{"formula": "LaAu₂In₃ intermetallic", "sg": "C2/m", "xc": "DFT (r2SCAN)", "La 5d PDOS per atom integrated over occupied states": 2.2, "occupied La 5d band centre relative to E_F [eV]": -2.61, "La 4f PDOS per atom integrated over occupied states": 0.2, "occupied La 4f band centre relative to E_F [eV]": -1.83, "Au 5d PDOS per atom integrated over occupied states": 9.5, "occupied Au 5d band centre relative to E_F [eV]": -5.02}
{"formula": "copper zirconium titanium sulfide (CuZrTiS₄)", "sg": "Imma", "xc": "DFT (r2SCAN)", "Cu 3d PDOS per atom integrated over occupied states": 9.7, "occupied Cu 3d band centre relative to E_F [eV]": -2.59, "Zr 4d PDOS per atom integrated over occupied states": 2.7, "Ti 3d PDOS per atom integrated over occupied states": 2.7, "occupied Ti 3d band centre relative to E_F [eV]": -3.12, "S 3p PDOS per atom integrated over occupied states": 4.7}
{"formula": "Mg₆Ni₅ intermetallic", "sg": "Immm", "xc": "DFT (r2SCAN)", "Ni 3d PDOS per atom integrated over occupied states": 9.1, "occupied Ni 3d band centre relative to E_F [eV]": -1.58}
{"formula": "TiRuC", "sg": "P-62m", "xc": "DFT (r2SCAN)", "Ti 3d PDOS per atom integrated over occupied states": 2.8, "occupied Ti 3d band centre relative to E_F [eV]": -3.24, "Ru 4d PDOS per atom integrated over occupied states": 7.0, "occupied Ru 4d band centre relative to E_F [eV]": -3.85, "C 2p PDOS per atom integrated over occupied states": 3.4, "occupied C 2p band centre relative to E_F [eV]": -4.90}
{"formula": "thallium mercury sulfide (Tl₈HgS₄)", "sg": "R3̄m", "xc": "r2SCAN+rVV10", "Tl 6s PDOS per atom integrated over occupied states": 1.8, "occupied Tl 6s band centre relative to E_F [eV]": -5.47, "Tl 6p PDOS per atom integrated over occupied states": 1.1, "Hg 5d PDOS per atom integrated over occupied states": 9.9, "occupied Hg 5d band centre relative to E_F [eV]": -7.56, "S 3p PDOS per atom integrated over occupied states": 4.6}
{"formula": "MoFeRhPt intermetallic", "sg": "I4̄m2", "xc": "DFT (r2SCAN)", "Mo 4d PDOS per atom integrated over occupied states": 5.2, "occupied Mo 4d band centre relative to E_F [eV]": -3.15, "Fe 3d PDOS per atom integrated over occupied states": 6.5, "occupied Fe 3d band centre relative to E_F [eV]": -3.25, "Rh 4d PDOS per atom integrated over occupied states": 8.3, "occupied Rh 4d band centre relative to E_F [eV]": -3.18}
{"formula": "Cr2Ni5Rh2", "sg": "P-1", "xc": "DFT (r2SCAN)", "Cr 3d PDOS per atom integrated over occupied states": 5.0, "occupied Cr 3d band centre relative to E_F [eV]": -2.25, "Ni 3d PDOS per atom integrated over occupied states": 8.8, "occupied Ni 3d band centre relative to E_F [eV]": -2.13, "Rh 4d PDOS per atom integrated over occupied states": 8.3, "occupied Rh 4d band centre relative to E_F [eV]": -3.19}
{"formula": "Ti₅Cu₂Ga₅ intermetallic", "sg": "C2/m", "xc": "DFT (r2SCAN)", "Ti 3d PDOS per atom integrated over occupied states": 2.9, "occupied Ti 3d band centre relative to E_F [eV]": -1.56, "Cu 3d PDOS per atom integrated over occupied states": 9.6, "occupied Cu 3d band centre relative to E_F [eV]": -3.68, "Ga 4s PDOS per atom integrated over occupied states": 1.2, "occupied Ga 4s band centre relative to E_F [eV]": -6.91}
{"formula": "Ba₈IrPdPt₂ intermetallic", "sg": "Cmmm", "xc": "DFT (r2SCAN)", "Pt 5d PDOS per atom integrated over occupied states": 9.5, "occupied Pt 5d band centre relative to E_F [eV]": -2.73}
{"formula": "CH₃NH₃InI₃", "sg": "Pm", "xc": "r2SCAN+rVV10", "In 5p PDOS per atom integrated over occupied states": 1.1, "occupied In 5p band centre relative to E_F [eV]": -3.66, "C 2p PDOS per atom integrated over occupied states": 3.1, "occupied C 2p band centre relative to E_F [eV]": -6.93, "I 5p PDOS per atom integrated over occupied states": 5.3, "occupied I 5p band centre relative to E_F [eV]": -2.67}
{"formula": "titanium niobium phosphide (TiNbP)", "sg": "Pnma", "xc": "DFT (r2SCAN)", "Ti 3d PDOS per atom integrated over occupied states": 3.1, "occupied Ti 3d band centre relative to E_F [eV]": -2.02, "Nb 4d PDOS per atom integrated over occupied states": 4.4, "occupied Nb 4d band centre relative to E_F [eV]": -2.65, "P 3p PDOS per atom integrated over occupied states": 3.7, "occupied P 3p band centre relative to E_F [eV]": -4.82}
{"formula": "NiFeCrO4", "sg": "P4122", "xc": "r2SCAN+U", "Ni 3d PDOS per atom integrated over occupied states": 8.2, "barycentre of the filled part of the Ni 3d band referenced to the valence band edge E_v [eV]": -2.75, "Fe 3d PDOS per atom integrated over occupied states": 5.7, "barycentre of the filled part of the Fe 3d band referenced to the valence band edge E_v [eV]": -5.70, "Cr 3d PDOS per atom integrated over occupied states": 4.1, "barycentre of the filled part of the Cr 3d band referenced to the valence band edge E_v [eV]": -2.19}
{"formula": "Ba₃AgIn₂ intermetallic", "sg": "Cmmm", "xc": "DFT (r2SCAN)", "Ba 5p PDOS per atom integrated over occupied states": 6.0, "occupied Ba 5p band centre relative to E_F [eV]": -14.21, "Ag 4d PDOS per atom integrated over occupied states": 9.9, "occupied Ag 4d band centre relative to E_F [eV]": -4.86, "In 5s PDOS per atom integrated over occupied states": 1.7, "occupied In 5s band centre relative to E_F [eV]": -5.00}
{"formula": "C8H6BrNS2", "sg": "P21", "xc": "r2SCAN+rVV10", "S 3p PDOS per atom integrated over occupied states": 3.8, "barycentre of the filled part of the S 3p band referenced to the valence band edge E_v [eV]": -3.47, "Br 4p PDOS per atom integrated over occupied states": 5.0, "barycentre of the filled part of the Br 4p band referenced to the valence band edge E_v [eV]": -2.98}
{"formula": "GdNiAl", "sg": "P-62m", "xc": "DFT (r2SCAN)", "Al 3p PDOS per atom integrated over occupied states": 2.3, "occupied Al 3p band centre relative to E_F [eV]": -2.59}
{"formula": "C₁₅H₁₈F₂O₄", "sg": "P2₁", "xc": "r2SCAN+rVV10", "C 2p PDOS per atom integrated over occupied states": 2.8, "barycentre of the filled part of the C 2p band referenced to the valence band edge E_v [eV]": -4.67, "H 1s PDOS per atom integrated over occupied states": 0.7, "barycentre of the filled part of the H 1s band referenced to the valence band edge E_v [eV]": -5.09, "O 2p PDOS per atom integrated over occupied states": 4.6, "barycentre of the filled part of the O 2p band referenced to the valence band edge E_v [eV]": -3.74}